Simulation summary

formula & space group & experiment & method & result \\
\hline
Hf4TaNb3O18 & P1 & - & r2SCAN+rVV10 & density ρ 9.18 g/cm3; E_hull (compound itself excluded from the hull) 9 meV/atom; cohesive energy per atom 7.49 eV/atom \\
K3In2Br5 & I4/mmm & - & HSE06 hybrid DFT & computed VBM–CBM gap 2.27 eV \\
cristobalite-type BPO4 & I-4 & density 2.804 g/cm³ (tetragonal, X-ray density, grown by chemical transport) & r2SCAN+rVV10 & density ρ 2.85 g/cm3; E_hull (compound itself excluded from the hull) -182 meV/atom; cohesive energy per atom 6.06 eV/atom \\
Li2AgP & P63/mmc & - & r2SCAN meta-GGA & heat of formation -0.55 eV/atom \\